Computed values

crystal & space group & method & density-of-states mass md* for holes [m_0] & effective density of states for holes at T = 300 K [per cm³] & energy spacing of the two uppermost valence bands [eV] \\
\hline
Sn6GeF16 & C2/c & r²SCAN+rVV10 & 6.2 & 3.8e+20 & 0.00 \\
aluminium monosulfide & C2/m & r²SCAN+rVV10 & 2.8 & 1.1e+20 & 0.96 \\